First-principles data

According to GLLB-SC, BaBr₂F₂Mg (Cm) (on the lattice of BaMgF2Cl2) (remark: doubtful) has a hole effective mass (harmonic mean over directions) of 1.157 mₑ.
At the DFT (LDA) level, AlGa₃O₆ (Cm) shows a hole effective mass (harmonic mean over directions) of 3.362 mₑ.